the reaction CH3OH* → CH3* + OH* on Ru(0001) precovered with 1.9 chd per nm², 1.59 nm² cell, chd: 1,3-cyclohexadiene
functional: harmonic transition-state theory on rev-vdW-DF2
remark: this method missed its lab check on clean surfaces' barriers; a structure isn't fully relaxed
200 °C forward rate constant, log10(k/s⁻¹): -0.7
300 °C forward rate constant, log10(k/s⁻¹): 1.9
400 °C forward rate constant, log10(k/s⁻¹): 3.8
log₁₀(k_−1/s⁻¹), reverse step, per site with θ = 1 for each reacting adsorbate, T = 300 °C: -6.3
log10(s_r) at 300 °C, with s_r the reactive sticking coefficient without blocking by the layer: -8.7

H elimination from adsorbed SiH₂Cl₂ to adsorbed SiHCl₂ on Si-terminated RhSi(011) (MnP-type, lattice axes b < a < c) carrying 8.8 Cl/nm², 1.58 nm² of surface per periodic cell
functional: r²SCAN+rVV10//rev-vdW-DF2
remark: the same calculation in rev-vdW-DF2 missed its lab check on clean surfaces' barriers; it binds differently on the clean surface
transition-state destabilization relative to the clean surface, both energies referenced to the gas (positive = less stable): 1.09 eV

reaction MoCp(CO)2(NO)* → Mo(cyclo[CCHCHCHCH])(CO)2(NO)* + H* on Mo(321) precovered with 10.8 H per nm², 1.67 nm² of surface per periodic cell
functional: rev-vdW-DF2
C–H distance in the transition state, breaking bond: 1.58 Å
magnitude of the TS imaginary frequency with the slab atoms held fixed: 1025 cm⁻¹
net charge on the adsorbate at the saddle point (Bader partitioning): -3.69 e
ZPVE correction to the forward barrier height: -0.18 eV

diamond(100)-(2×1), with one H on each dimer atom, after replacing 15.8 H per nm² by F, simulation cell with a 1.01 nm² cross-section parallel to the surface
functional: r²SCAN+rVV10
remark: from a provisional projection
back-bond strength as mean ICOHP before modification, C–C bonds that stay intact at surface C bonding to 1 added F: -10.07 eV
post-modification mean ICOHP of surviving C-C back bonds at surface C bonded to 1 added F: -10.18 eV